Simulation summary

With HSE06 ΔSCF on r2SCAN+rVV10 geometries, we obtain for a C atom (in C3H7O; bonded to 3 H and C; C-C 1.52 Å) of reacted iPrOH (split into C3H7O (on Si) and H (on N)) on beta-Si<sub>3</sub>N<sub>4</sub> (0001) (clean surface) (coverage 0.67 per nm²) (remark: not checked against measurements; the surface is metastable, as it has a lower form; other products may be lower) a core-level C 1s binding-energy shift (relative to C bonded to 3 H and C in gaseous iPrOH, a mean over 2 such atoms) of -0.59 eV.
With r2SCAN ΔSCF on r2SCAN+rVV10 geometries, we obtain for a C atom (bonded to H and 2 C) of intact adsorbed hexafluoroacetylacetone (enol) on amorphous HfO2 with 6.7 F per nm² (coverage 0.84 per nm²) (remark: not checked against measurements; one small patch, and a learned potential made the glass; the surface is metastable, as it has a lower form; a bond of the surface opens) a core-level C 1s binding-energy shift (relative to C bonded to H and 2 C in gaseous Hhfac) of -1.35 eV, an initial-state part of the C 1s shift (relative to C bonded to H and 2 C in gaseous Hhfac) of 0.04 eV and a final-state (screening) part of the C 1s shift (relative to C bonded to H and 2 C in gaseous Hhfac) of -1.39 eV.
Calculations on a C atom (in C12H21O5Ti; bonded to 3 H and O; one of 2 alike) of the adsorbed product of the step O-Ti(C5Me5)(OMe)2* + O3 → O-Ti(OMe)2(C5Me5O3)* (earlier: Ti(C5Me5)(OMe)3 binds at O-H and loses OMe as MeOH) on low-cristobalite SiO<sub>2</sub> (101) facet terminated by single silanols at 4.9/nm² (coverage 0.61 per nm²) with HSE06 ΔSCF on r2SCAN+rVV10 geometries (remark: not checked against measurements; the product may have lower forms) yield a core-level C 1s binding-energy shift (relative to C bonded to 3 H and O in gaseous Ti(C5Me5)(OMe)3) of 0.41 eV.
Calculations on a C atom (in C12H31MoN4; bonded to N and 3 C; one of 2 alike) of reacted Mo(NtBu)2(NMe2)2 (turned into C12H31MoN4 (with H from the slab, on O)) on amorphous Al<sub>2</sub>O<sub>3</sub> surface at a coverage of 7.2 OH per nm² (coverage 0.45 per nm²) with r2SCAN ΔSCF on r2SCAN+rVV10 geometries (remark: not checked against measurements; one small patch, and a learned potential made the glass; the surface is metastable, as it has a lower form; other products may be lower) yield a core-level C 1s binding-energy shift (relative to C bonded to N and 3 C in gaseous Mo(NtBu)2(NMe2)2) of 0.50 eV, an initial-state part of the C 1s shift (relative to C bonded to N and 3 C in gaseous Mo(NtBu)2(NMe2)2) of 0.98 eV and a final-state (screening) part of the C 1s shift (relative to C bonded to N and 3 C in gaseous Mo(NtBu)2(NMe2)2) of -0.48 eV.